DFT results

[r2SCAN meta-GGA] Ti-Pd-Sn compound TiPd3Sn [Cmcm]: volume = 16.1 Å³/atom
[r2SCAN meta-GGA] Rb2GdDyO4 (rubidium gadolinium dysprosium oxide) [P-3m1]: nearest neighbours (Dy–O) = 2.32 Å, nearest neighbours (Gd–O) = 2.34 Å, nearest neighbours (Rb–O) = 2.92 Å